[MACE-MPA-0 (machine-learned potential)] TiAg (Pm-3m): shear modulus (Hill average) = 27.07 GPa, Young's modulus (Hill average) = 74.58 GPa, elastic constant C11 = 108.8 GPa, elastic constant C12 = 98.24 GPa, elastic constant C44 = 66.97 GPa, Poisson's ratio (Hill average) = 0.378